a free-standing (-111) film of 5 cation layers cut from monoclinic (P21/c) Hf0.5Zr0.5O2, Hf and Zr in alternate planes, 2×1 cell, bare by r²SCAN+rVV10 (remark: not checked against measurements) -> surface stress along the cell's 13.45 Å edge (positive if tensile) 3.76 N/m, surface stress perpendicular to the cell's 13.45 Å edge (positive if tensile) 2.30 N/m, magnitude of the shear surface stress along the cell's 13.45 Å edge 0.13 N/m